orthorhombic As1 S4 Sc6 [Cmcm] by PBEsol (remark: without LO-TO splitting) -> highest-frequency Γ mode without LO–TO splitting 401 1/cm